Calculated properties

gaseous (SiH2O)3 (name: cyclotrisiloxane) was studied in binary-encounter-Bethe (BEB) theory on Hartree-Fock orbitals with an ωB97M-V threshold (remark: not checked against measurements), where its electron-impact ionisation rate coefficient for Maxwellian electrons at kT = 2 eV equals 1.4e-16 m³/s, its electron-impact ionisation rate coefficient for Maxwellian electrons at kT = 3 eV equals 1.5e-15 m³/s, its electron-impact ionisation rate coefficient for Maxwellian electrons at kT = 5 eV equals 1.2e-14 m³/s and its electron-impact ionisation rate coefficient for Maxwellian electrons at kT = 10 eV equals 7.7e-14 m³/s.

gaseous Zr(OiPr)4 (name: tetraisopropoxozirconium) was studied in binary-encounter-Bethe (BEB) theory on Hartree-Fock orbitals with an ωB97M-V threshold (remark: not checked against measurements; Hartree-Fock's electronic state may differ from DFT's), where its electron-impact ionisation rate coefficient for Maxwellian electrons at kT = 2 eV equals 6.8e-16 m³/s, its electron-impact ionisation rate coefficient for Maxwellian electrons at kT = 3 eV equals 6.1e-15 m³/s, its electron-impact ionisation rate coefficient for Maxwellian electrons at kT = 5 eV equals 4.4e-14 m³/s and its electron-impact ionisation rate coefficient for Maxwellian electrons at kT = 10 eV equals 2.5e-13 m³/s.

gaseous SiCl2Br2 (name: dibromodichlorosilane) was studied in binary-encounter-Bethe (BEB) theory on Hartree-Fock orbitals with an ωB97M-V threshold (remark: not checked against measurements), where its electron-impact ionisation rate coefficient for Maxwellian electrons at kT = 2 eV equals 2.5e-16 m³/s, its electron-impact ionisation rate coefficient for Maxwellian electrons at kT = 3 eV equals 2.6e-15 m³/s, its electron-impact ionisation rate coefficient for Maxwellian electrons at kT = 5 eV equals 2e-14 m³/s and its electron-impact ionisation rate coefficient for Maxwellian electrons at kT = 10 eV equals 1.1e-13 m³/s.

Within binary-encounter-Bethe (BEB) theory on Hartree-Fock orbitals with an ωB97M-V threshold, gaseous SnFCl (name: chlorofluorotin) (remark: not checked against measurements) is found to have an electron-impact ionisation rate coefficient for Maxwellian electrons at kT = 2 eV of 1.6e-16 m³/s, an electron-impact ionisation rate coefficient for Maxwellian electrons at kT = 3 eV of 1.4e-15 m³/s, an electron-impact ionisation rate coefficient for Maxwellian electrons at kT = 5 eV of 1e-14 m³/s and an electron-impact ionisation rate coefficient for Maxwellian electrons at kT = 10 eV of 5.3e-14 m³/s.